Calculated properties

formula & space group & case & functional & remark & result \\
\hline
MnFePtNi5 & P4/mmm & Li substituting for Ni (next to 4 Mn and 8 Ni), 20% Li & DFT (PBEsol) & - & lattice constant a 3.661 Å; lattice constant c 6.875 Å; mean distance from the doped site to its 12 nearest neighbours 2.515 Å; change in volume per atom 0.854 % \\
SnGeSi & P3m1 & Al substituting for Sn (next to 4 Ge), 1 in 8 & DFT (PBEsol) & - & density of states within about 0.4 eV of the Fermi level 0.149 states/eV per atom \\
rock-salt TiN & Fm-3m & V substituting for Ti, 1 in 16 & SevenNet-l3i5 (machine-learned potential) & - & substitution energy 1.7 eV \\
Rb2SiF6 & No. 225 & O_F, substituted fraction x = 1/24 & DFT (r2SCAN) & - & lattice constant a 8.399 Å; mean distance from the doped site to its nearest neighbour 1.734 Å; change in volume per atom 0.522 % \\
GeSiO4(100) & No. 31 & 5.6 Å thick layer & DFT (PBEsol) & - & ionization energy 8.1 eV \\
GaSc6Te2 & No. 189 & - & DFT (r2SCAN) & - & density of states within about 0.4 eV of the Fermi level 0.956 states/eV per atom \\
NbP & No. 109 & - & MACE-MPA-0+D3(BJ) (machine-learned potential) & - & volume 15 Å³/atom \\
InSe & No. 58 & Pb_In, substituted fraction x = 1/16 & r²SCAN+rVV10 & doubtful & calculated gap between filled and empty levels 0.000 eV \\
Zn3Mg4O7 & No. 8 & V_Zn^{×} (site 3 of 3), 28 atoms per supercell & PBE+D3(BJ) & - & net spin moment of the cell 2 μB; largest spin moment on one atom 0.326 μB \\
AlN & No. 216 & C_N, substituted fraction x = 1/27 & AM05 & - & net spin moment of the cell 0.999 μB; largest spin moment on one atom 0.280 μB \\
PdHf2(110) & No. 139 & 6.9 Å thick layer & DFT (PBEsol) & - & calculated band gap 0.0 eV \\
Ge3Si3N8 & No. 166 & Ga_Si (6-fold site), substituted fraction x = 1/6 & DFT (PBEsol) & doubtful: the moment doesn't fit the electron count, so bands are partly filled on this k-mesh & net spin moment of the cell 0.581 μB; largest spin moment on one atom 0.044 μB \\
HgCd3Te4 & No. 215 & - & DFT (r2SCAN) & - & volume 35 Å³/atom \\
KBBF (Be2KBO3F2) & - & Si_B, substituted fraction x = 1/4 & TPSS & - & net spin moment of the cell 1 μB; largest spin moment on one atom 0.260 μB \\
NbTaAgLiO6 & No. 5 & - & SevenNet-0 (machine-learned potential) & - & shear modulus (Hill average) 17.69 GPa; Young's modulus (Hill average) 49.13 GPa; highest zone-centre vibration of the computed cell 734.0 cm⁻¹; Poisson's ratio (Hill average) 0.389; longitudinal speed of sound in a polycrystal 4.062 km/s; transverse speed of sound in a polycrystal 1.732 km/s \\
Ni5Pd2(100) & No. 12 & 4.0 Å thick layer & DFT (PBEsol) & - & density of states within about 0.2 eV of the Fermi level 2.129 states/eV per atom; spin polarisation near the Fermi level -80.57 %; largest spin moment on one atom 0.841 μB \\
MnFe(110) & No. 221 & 5.9 Å thick layer & DFT (PBEsol) & - & surface energy 3.2 J/m2 \\
SiAs & - & sheet & GLLB-SC & - & hole mass (harmonic mean over directions) 0.381 m_e \\
CuGaSTe & Pm & sheet, 2 layers & PBE+D3(BJ) & - & density of states within about 0.2 eV of the Fermi level 0.473 states/eV per atom \\
Nb2Hf3C5 & No. 12 & V_C^{×} (site 2 of 3), 30 atoms per supercell & DFT (r2SCAN) & - & density of states within about 0.4 eV of the Fermi level 0.277 states/eV per atom \\
Mg2Ca & No. 194 & Zr_Ca, substituted fraction x = 1/12 & DFT (PBEsol) & - & density of states within about 0.4 eV of the Fermi level 0.729 states/eV per atom \\
Al4InSb5 & No. 1 & V_Al^{×} (site 4 of 4), 30 atoms per supercell & hybrid DFT (HSE06) & doubtful: the step to a band edge, which was taken from another method's bands, may not hold here & calculated gap between filled and empty levels 0.000 eV \\
TlGa3Ge4Te4 & Cm & sheet, 2 layers & PBEsol+D3 & doubtful & ionization energy 4.4 eV \\
Ni6CoMn & No. 123 & Ni_Mn^{×}, 32 atoms per supercell & DFT (r2SCAN) & - & density of states within about 0.4 eV of the Fermi level 0.867 states/eV per atom; spin polarisation near the Fermi level -65.82 %; net spin moment of the cell 37.16 μB; largest spin moment on one atom 3.630 μB \\